According to PBEsol, B11 TiAu (space group P4/nmm) has a density of states within about 0.2 eV of the Fermi level of 0.523 states/eV per atom and a mean Fermi velocity of 4.240 10⁵ m/s.

According to MGGAC, the (100) surface of Zr2Co2Sn (space group P4/mbm) (14.2 Å film) has a density of states within about 0.2 eV of the Fermi level of 0.693 states/eV per atom.

According to HSE06, the (100) surface of SrZnIn2Sn (space group I4mm) (4.7 Å film) (remark: doubtful) has a density of states within about 0.2 eV of the Fermi level of 0.494 states/eV per atom.

At the HISS level, the Hf3RuPd2 (110) surface (space group P4/mmm) (9.0 Å film) shows a density of states within about 0.2 eV of the Fermi level of 0.487 states/eV per atom.

According to HSE06, the (100) surface of Sc4SbTe3 (space group I4/mmm) (8.7 Å film) has a density of states within about 0.2 eV of the Fermi level of 0.472 states/eV per atom.

At the mBEEF level, a (110) film of MgNi2Ga (about 8 Å thick, with In for the outermost Ga) (remark: doubtful) shows a density of states within about 0.2 eV of the Fermi level of 0.459 states/eV per atom.

At the HISS level, the Y6AlTe2 (10-10) surface (space group P-62m) (7.1 Å film) shows a density of states within about 0.2 eV of the Fermi level of 0.806 states/eV per atom.

According to PBEsol, the HfTiNb2Ge2 (100) surface (space group I4mm) (5.7 Å film) has a density of states within about 0.2 eV of the Fermi level of 1.110 states/eV per atom.

At the PBEsol level, the LaAu2ZnGa (100) surface (space group I-4m2) (6.5 Å film) shows a density of states within about 0.2 eV of the Fermi level of 0.673 states/eV per atom.

According to HSEsol, the ZrTiPdIn (110) surface (space group P4mm) (12.8 Å film) has a density of states within about 0.2 eV of the Fermi level of 0.612 states/eV per atom.

According to MVS, a (010) film of Ti3V2C5 (about 8 Å thick) has a density of states within about 0.2 eV of the Fermi level of 0.248 states/eV per atom.

According to r²SCAN+rVV10, the Ca2Fe2Ge2N (010) surface (space group C2/m) (7.9 Å film) has a density of states within about 0.2 eV of the Fermi level of 0.687 states/eV per atom.

At the vdW-DF3-opt2 level, the MoPd2Au2 (10-10) surface (space group P-3m1) (4.8 Å film) shows a density of states within about 0.2 eV of the Fermi level of 0.599 states/eV per atom.

At the PBEsol level, the Ta3Mo5 (100) surface (space group I4mm) (6.7 Å film) shows a density of states within about 0.2 eV of the Fermi level of 0.989 states/eV per atom.

At the r²SCAN level, the (110) surface of Pd8AuSn2 (space group C2/m) (7.8 Å film) shows a density of states within about 0.2 eV of the Fermi level of 0.434 states/eV per atom.

At the HSEsol level, the TaRh5Ga4 (110) surface (space group P4/mmm) (8.3 Å film) shows a density of states within about 0.2 eV of the Fermi level of 0.323 states/eV per atom.